First-principles data

crystal & space group & system & functional & remark & result \\
\hline
Ag$_2$TeS$_3$ & Cc, no. 9 & - & r²SCAN with spin–orbit coupling & - & intrinsic σ/τ along the most conductive axis at 900 K 0.0010 ×10¹⁸ per Ω m s; second-largest principal value of intrinsic σ/τ at 900 K 0.00093 ×10¹⁸ per Ω m s; undoped σ/τ along the least conducting axis at 900 K 0.00078 ×10¹⁸ per Ω m s \\
IrRuF$_6$ & R-3, no. 148 & - & DFT (r2SCAN) & - & max. phonon frequency 599 cm-1; highest LO phonon frequency at Γ 599 cm-1; DOS-weighted average phonon frequency ω$_{av}$ 318 cm-1; Debye temperature Θ$_D$ based on the mean phonon frequency ⟨ω⟩ 611 K; maximum phonon gap width Δω$_{max}$ 33 cm-1; zero-point energy 59.2 meV atom⁻¹ \\
Sr2AuP & P21/m & - & r²SCAN+rVV10 & - & F$_{vib}$(50 K) 21 meV atom⁻¹; F$_{vib}$(100 K) 14 meV atom⁻¹; F$_{vib}$(200 K) -13 meV atom⁻¹; F$_{vib}$(298 K) -52 meV atom⁻¹; F$_{vib}$(600 K) -215 meV atom⁻¹; F$_{vib}$(1000 K) -490 meV atom⁻¹ \\
NiGeO$_2$ & P1, no. 1 & - & r²SCAN+U & without LO-TO splitting & highest phonon wavenumber at q = 0 (without LO–TO splitting) 763 cm-1 \\
β-moly disilicide & - & at T = 600 K & DFT (r2SCAN) & - & frequency below which phonons contribute 50% of κ$_L$ 132 cm-1; frequency below which phonons contribute 90% of κ$_L$ 291 cm-1 \\
Al$_3$Ir & P6$_3$/mmc, no. 194 & - & r²SCAN with spin–orbit coupling & The undoped crystal's own electrons and holes change the coefficient by 10 μV/K or more up to 10²¹ per cm³ at 300 K, up to 10²¹ at 600 K and up to 10²¹ at 900 K, and the second set's often at heavier doping and lower temperature too. Those values, of which some even have their sign reversed, hang on the overlap, and on giving electrons and holes the same relaxation time. HSE06 gives these bands no gap & intrinsic carrier concentration n$_i$ at T = 300 K 2.3e+21 cm^-3; intrinsic carrier concentration n$_i$ at T = 600 K 2.3e+21 cm^-3; intrinsic carrier concentration n$_i$ at T = 900 K 2.3e+21 cm^-3 \\
magnesium chromate(VI) & Cmcm, no. 63 & mobile holes (h⁺) & HSE06 with spin–orbit coupling & - & S at carrier concentration 1e+18 cm⁻³ and T = 900 K 794 uV/K; S at carrier concentration 1e+19 cm⁻³ and T = 900 K 596 uV/K; S at carrier concentration 1e+20 cm⁻³ and T = 900 K 398 uV/K; S at carrier concentration 1e+21 cm⁻³ and T = 900 K 210 uV/K \\
Cd$_5$OS$_4$ & I-4m2, no. 119 & free carriers (electrons) & HSE06 with spin–orbit coupling & - & S at carrier concentration 1e+18 cm⁻³ and T = 600 K -358 uV/K; S at carrier concentration 1e+19 cm⁻³ and T = 600 K -174 uV/K; S at carrier concentration 1e+20 cm⁻³ and T = 600 K -54 uV/K \\
BaS$_3$O$_9$ & P2$_1$, no. 4 & - & DFT (r2SCAN) & signs depend on the cell's orientation & purely electronic Pockels coefficient r22 1.12 pm/V; purely electronic Pockels coefficient r32 -0.52 pm/V; purely electronic Pockels coefficient r43 -0.50 pm/V; purely electronic Pockels coefficient r61 0.43 pm/V; purely electronic Pockels coefficient r12 0.42 pm/V; purely electronic Pockels coefficient r41 -0.02 pm/V \\
MoP4 & C2/c & holes & r²SCAN with spin–orbit coupling & The undoped crystal's own electrons and holes change the coefficient by 10 μV/K or more up to 10²⁰ per cm³ at 300 K, up to 10²⁰ at 600 K and up to 10²⁰ at 900 K, and the second set's often at heavier doping and lower temperature too. Those values, of which some even have their sign reversed, hang on the overlap, and on giving electrons and holes the same relaxation time. r2SCAN can close a real gap. HSE06 gives these bands a gap of 0.03 eV & S at carrier concentration 1e+18 cm⁻³ and T = 900 K -16 uV/K; S at carrier concentration 1e+19 cm⁻³ and T = 900 K -15 uV/K; S at carrier concentration 1e+20 cm⁻³ and T = 900 K 0 uV/K; S at carrier concentration 1e+21 cm⁻³ and T = 900 K 63 uV/K \\
Au$_3$P$_{11}$ & Cm, no. 8 & - & DFT (r2SCAN) & - & elastic stiffness C44 50.2 GPa; elastic stiffness C55 39.3 GPa; elastic stiffness C66 34.9 GPa; elastic stiffness C15 13.4 GPa; elastic stiffness C25 -0.1 GPa; elastic stiffness C35 -0.2 GPa \\
WMn$_3$O$_6$ & R3, no. 146 & at T = 300 K & r²SCAN+U & - & lattice thermal conductivity along the a axis 3.6 W/(m K); κ$_{lat}$ (b axis) 3.6 W/(m K); phonon thermal conductivity parallel to c 3.3 W/(m K) \\